Calculated properties

DFT (PBEsol) run on InAlAsSb (R3m, #160), (11-20) slab, 8.6 Å slab finished: ionisation energy = 4.89 eV
DFT (r2SCAN) run on KScSe2, (11-20) film, about 14 Å thick (on the ordered crystal's own axes), with Cs for the outermost K finished: ionisation energy = 3.77 eV
DFT (LDA) run on magnesium carbodiimide (R-3m, #166), (11-20) slab, 4.9 Å slab finished: ionisation energy = 5.37 eV
hybrid DFT (HSE06) run on Cs2PbZn2S4 (cesium lead zinc sulfide) (C2/m, #12), (010) slab, 4.0 Å slab finished: ionisation energy = 4.93 eV
hybrid DFT (HSE06) run on NaFeF3 (Pnma), (100) surface, 11.3 Å film finished: ionisation energy = 5.35 eV
DFT (PBEsol) run on CdHg4Se3Te2 (Imm2, #44), (100) slab, 8.9 Å slab finished: ionisation energy = 5.14 eV
DFT (PBEsol) run on lanthanum pyrosilicate (C2/m, #12), (110) slab, 17.0 Å slab finished: ionisation energy = 5.51 eV
r2SCAN+D3(BJ) run on ScZrTaO6 (scandium zirconium tantalum oxide) (P4_2nm, #102), (100) slab, 7.2 Å slab finished: ionisation energy = 7.90 eV
DFT (r2SCAN) run on SrLaCuTe3 (P21/m), (010) surface, 6.6 Å film finished: ionisation energy = 4.38 eV
rVV10 run on 4H-cadmium(II) bromide, sheet, layer number N = 1 finished: ionisation energy = 7.31 eV
r2SCAN+D3(BJ) run on Sb2STe2 (R-3m), sheet, 1 layer finished: ionisation energy = 5.09 eV
DFT (PBEsol) run on Hf2Pt2S3Se5, As substituting for S (site 1 of 3) in a sheet, 1 in 9 (remark: doubtful) finished: ionisation energy = 5.42 eV
hybrid DFT (HSE06) run on caesium ozonide (P2_1/c, #14), (001) slab, 3.9 Å slab (remark: doubtful: this k-mesh is coarse for a metal) finished: ionisation energy = 4.31 eV
DFT (r2SCAN) run on Cs2SCl4Br2 (I4/mmm, #139), (100) slab, 11.1 Å slab finished: ionisation energy = 6.68 eV
mBEEF run on CoO8Cl2 (R-3, #148), sheet, layer number N = 1 finished: ionisation energy = 8.16 eV
WC run on rubidium calcium trichloride (P4/mbm, #127), (100) slab, 11.1 Å slab finished: ionisation energy = 6.73 eV
DFT (r2SCAN) run on InAl3PAs3 (R3m, #160), (11-20) slab, 4.1 Å slab finished: ionisation energy = 5.88 eV
DFT (PBEsol) run on Cs2AgNbS4 (cesium silver niobium sulfide) (Fddd, #70), (010) slab, 10.6 Å slab finished: ionisation energy = 4.73 eV
hybrid DFT (HSE06) run on LaMnSbO6 (P312), (11-20) surface, 10.2 Å film finished: ionisation energy = 7.52 eV
DFT (r2SCAN) run on strontium hexafluorogermanate (Fm-3m, #225), (110) slab, 14.9 Å slab finished: ionisation energy = 8.27 eV
hybrid DFT (HSE06) run on GdO2 (C2/m), (010) surface, 7.8 Å film finished: ionisation energy = 5.10 eV
DFT (LDA) run on CsKSiH6 (F-43m, #216), (110) slab, 11.4 Å slab finished: ionisation energy = 4.29 eV
HLE17 run on Pb3CdSSe3 (Imm2), sheet, 2 layers (remark: doubtful) finished: ionisation energy = 5.74 eV
vdW-DF-C09 run on LaCuO3 (lanthanum copper oxide) (Pbcm, #57), (110) slab, 7.6 Å slab finished: ionisation energy = 4.27 eV